formula, space group, method, excess enthalpy over a mechanical mixture of R-3c CdCO3 and R-3c ZnCO3 [meV/atom]
CdZnC2O6, #148, PBE+D3(BJ), -0.378